MoSi3C4 (No. 156); LAK (remark: doubtful: the average over energy may be far from the value at the Fermi level itself, and can even change the other way); density of states within about 0.4 eV of the Fermi energy: 0.265 states/eV per atom
CdSb (Pbca), (010) surface, 8.3 Å film; DFT (r2SCAN); valence band maximum below the vacuum level: 4.67 eV